| crystal | functional | remark | result |
|---|---|---|---|
| monolayer BiOBr on NbSe2 | r²SCAN+rVV10 with HSE06 band edges | this method failed a lab check: a barrier's change between two contacts, against spectra | p-type SBH 2.23 eV |
| amorphous SiO₂ with an Ag overlayer | r²SCAN with HSE06 band edges | a learned potential made the glass; doubtful | p-type SBH 5.248 eV |
| GaN covered by amorphous Ti₀.₈Mg₀.₂O₁.₈ | r²SCAN with hybrid band edges | a learned potential made the glass | hole tunneling barrier 1.072 eV |
| amorphous HfO₂ with a crystalline Ru₃Ir overlayer, with 2 O/nm² at the interface | r²SCAN with HSE06 band edges | a learned potential made the glass; doubtful | p-type SBH 2.995 eV |